| compound | symmetry | system | theory | remark | result |
|---|---|---|---|---|---|
| K2AuBr4 | P4/mmm | neutral Br vacancy, 28-atom cell | PBEsol | - | DOS near EF (about ±0.4 eV) 0.257 states/eV per atom |
| HfTiTe₃ | P2₁/m, No. 11 | - | SOGGA | - | E_f -0.8 eV/atom |
| CaScCuSe₃ | Cmcm, No. 63 | substitutional Pb on the Cu site (PbCu), 1 in 6 | HSE06 | doubtful: it includes the strain energy of another functional's geometry | substitution energy 4.0 eV |
| ordered Al₀.₅Ga₀.₅P₀.₂₅As₀.₅Sb₀.₂₅ | P1, No. 1 | - | PBEsol | - | average volume per atom 24 Å3/atom |
| TaW2Mo | Imm2 | (010) surface, 9.0 Å film | HSE06 | doubtful: it includes the strain energy of another functional's geometry | surface energy σ 3.4 J m⁻² |
| Eu2PI | R-3m | - | r2SCAN | - | spin polarization P close to the Fermi level 99.44 %; maximum atom-resolved spin moment 6.873 μ_B |
| Sc2PtNiZn4 | Amm2 | - | HISS | - | DOS near EF (about ±0.4 eV) 0.372 states/eV per atom |
| Ca₂C₂At(010) slab | C2/c, No. 15 | 4.2 Å film | HSE06 | doubtful | work function 2.5 eV |
| AgCrTe₂(101̄0) slab | R3̄m, No. 166 | 4.5 Å film | PBEsol | - | net spin moment 0.8 μB/atom |
| CaCu₂Sb₂O₄Se₂ | I4/mmm, No. 139 | neutral Cu antisite on the Sb site (CuSb), 44-atom cell | r2SCAN+D3(BJ) | - | average outward breathing displacement of the defect's nearest neighbours -0.021 Å; largest displacement of a host atom 0.024 Å |
| BaSiSe₃ | C2/m, No. 12 | substitutional As on the Se site (AsSe) (3-fold site), 4.17% As | r2SCAN | - | unit-cell edge length a 11.56 Å; b lattice parameter 9.437 Å; lattice parameter c 5.372 Å; ⟨d⟩ from the doped site to its 2 NNs 2.366 Å; change in cell volume per atom 0.177 % |
| Mg2Y3 | P4/mmm | neutral Mg vacancy (site 1 of 2), 40-atom cell | PBEsol | - | DOS near EF (about ±0.4 eV) 1.225 states/eV per atom |
| MgZrSe₂ | P6₃/mmc, No. 194 | - | HSE06 | - | calculated E_gap 0.7 eV |
| Ti₆Ga₂C | Fm3̄m, No. 225 | substitutional Si on the Ga site (SiGa), 1 in 8 | HISS | - | DOS near EF (about ±0.4 eV) 0.462 states/eV per atom; spin polarization P close to the Fermi level -6.35 %; maximum atom-resolved spin moment 0.632 μ_B |
| LaY2Ga3N6 | C2 | - | HSE06 | - | E_mix (ref. LaGaN₂ and YGaN₂, both P3121) -3.087 meV per atom |
| zirconium diiodide (ZrI₂) | - | substitutional S on the I site (SI) (site 1 of 2) in a sheet, 1 in 24 | HSE06 | doubtful | EA 3.7 eV |